At the PBEsol level, La substituting for Be in wurtzite BeO (P63mc, hexagonal) (charge state +1) shows an on-site force constant of La (softest direction) of 24.8 eV/Å², an on-site force constant of La (intermediate direction) of 24.8 eV/Å² and an on-site force constant of La (stiffest direction) of 29.9 eV/Å².